Computed values

HSE06 gives Cu2CdSnTe2Se2 (space group Fmm2) a net magnetic moment μ of 0.0 μB/atom.
r2SCAN predicts that Os2AuBe3 (space group P4/mmm) has a net magnetic moment μ of 0.0 μB/atom.
r2SCAN+rVV10 gives a Na2CuAs(100) slab (space group Cmcm) a surface energy γ of 0.5 J/m^2.
r2SCAN+U predicts that LaCrAsO6 (space group Cc) has a density of 5.40 g/cm3 and a formation energy ΔEcp relative to the most competing phases of 80 meV atom⁻¹.
Boltzmann equation in r2SCAN predicts that CdBe3S4 (space group R3m) has a coherence fraction κC/(κP + κC) at 300 K from r2SCAN BTE calculations of 1.24 %, an anisotropy factor κ_lat(max)/κ_lat(min) at T = 300 K from the BTE with the r2SCAN meta-GGA of 2.39, a minimum over directions of the lattice thermal conductivity κl at 300 K from r2SCAN Boltzmann transport of 8.47 W m⁻¹ K⁻¹, a r2SCAN BTE mode-averaged phonon linewidth normalized by frequency at 300 K of 1.10 % and a κl,avg at T = 300 K (r²SCAN) of 16.3 W m⁻¹ K⁻¹.
r2SCAN gives CaSnTeO6 (space group P312) a modulus of rigidity (G) of 55 GPa and an E-modulus of 141 GPa.
r2SCAN gives Nd2Ga2Ge (space group Cmcm) a formation enthalpy of -0.9 eV per atom.
PBEsol gives Zr2Nb2Rh (space group I4/mmm) a modulus of rigidity (G) of 52 GPa and an E-modulus of 141 GPa.
r2SCAN+rVV10 gives OsAsP (space group P2/m) a bulk modulus K of 204 GPa.
Boltzmann equation in PET-MAD, on a structure that the potential relaxed and DFT didn't predicts that defect chalcopyrite zinc gallium telluride (temperature: 300) has an isotropic average of the lattice thermal conductivity κl at 300 K from MLP-based BTE calculations of 6.12 W m⁻¹ K⁻¹, a κL along the highest-κL direction (BTE, MLIP, 300 K) of 6.82 W m⁻¹ K⁻¹, a lattice thermal conductivity along the least conductive direction at 300 K (BTE, machine-learned potential) of 5.77 W m⁻¹ K⁻¹, an anisotropy factor κ_lat(max)/κ_lat(min) at T = 300 K from the BTE with MLIP force constants of 1.18, an average isotopically pure lattice thermal conductivity at 300 K (BTE, machine-learning potential) of 6.30 W m⁻¹ K⁻¹ and a phonon ⟨Γ/ω⟩ at 300 K (MLIP, BTE) of 0.75 %.
Boltzmann equation in r2SCAN+U predicts that SrMgV(PO4)2 (space group P-1) (remark: without scattering by spins) has a ratio of maximum to minimum directional lattice thermal conductivity at 300 K from the Boltzmann transport equation with r2SCAN+U of 1.48, a lattice thermal conductivity along the least conductive direction at 300 K (BTE, r2SCAN+U) of 2.15 W m⁻¹ K⁻¹ and a r2SCAN+U direction-averaged lattice thermal conductivity κL at 300 K of 2.59 W m⁻¹ K⁻¹.
r2SCAN gives Na2ZnGeO4 (space group Pc) a modulus of rigidity (G) of 30 GPa and an E-modulus of 79 GPa.
r2SCAN+D4 gives a Sb4Te3Se3(10-17) slab (space group R3m) a surface energy γ of 0.4 J/m^2.
r2SCAN+U predicts that ZnFeSn2O6 (space group P1) has a formation enthalpy of -1.8 eV per atom.
Boltzmann equation in r2SCAN predicts that Cd3BeO4 (space group I-42m) has a coherence fraction κC/(κP + κC) at 300 K from r2SCAN BTE calculations of 2.88 %, an anisotropy factor κ_lat(max)/κ_lat(min) at T = 300 K from the BTE with the r2SCAN meta-GGA of 1.35, a minimum over directions of the lattice thermal conductivity κl at 300 K from r2SCAN Boltzmann transport of 5.23 W m⁻¹ K⁻¹, a r2SCAN BTE mode-averaged phonon linewidth normalized by frequency at 300 K of 1.76 % and a κl,avg at T = 300 K (r²SCAN) of 6.5 W m⁻¹ K⁻¹.
r2SCAN predicts that a ZnGa2GeN4(102) slab (space group I-42m) has an E_vac − E_VBM of 5.6 eV.
r2SCAN+rVV10 predicts that Ca3Bi4 (space group Cmcm) has a formation enthalpy of -0.8 eV per atom.
r2SCAN+rVV10 gives a Tl2Cu2ZrTe4(010) slab (space group C222) an E_vac − E_VBM of 4.1 eV.
rev-vdW-DF2 predicts that silicon monotelluride (space group P-3m1) has a net magnetic moment μ of 0.0 μB/atom.
In the lab, Mg2Ge (Fm-3m) shows a smallest direct gap of 1.64 eV (antifluorite, E0 transition at k = 0, tentative assignment, electroreflectance) and a density of 3.08 g/cm³ (antifluorite). HSE06 gives antifluorite dimagnesium germanide (space group Fm-3m) a calculated smallest valence-to-conduction band separation at the same k-point of 1.72 eV, a density of 3.10 g/cm3 and a formation energy ΔEcp relative to the most competing phases of -74 meV atom⁻¹.
r2SCAN gives ErMn2Ge2 (space group I4/mmm) (remark: 4f moments left out) a net magnetic moment μ of 0.0 μB/atom.
r2SCAN predicts that Sc3Ge4 (space group Cmcm) has a net magnetic moment μ of 0.0 μB/atom.
Boltzmann equation in r2SCAN predicts that Sc3CrO6 (space group R-3) (temperature: 300) has a r2SCAN average phonon linewidth-to-frequency ratio at 300 K of 0.9 % and a coherence fraction κC/(κP + κC) at 300 K from r2SCAN BTE calculations of 3.71 %.
r2SCAN predicts that Pu2ZnGa3 (space group P63/mmc) has a hyperbolic bandwidth of 0.00 eV, a C*ab of 4, a L* colour parameter of 80, a CIELAB red–green component of 0.00, a b* of 4 and a lowest of the three principal plasma energies of 3.54 eV.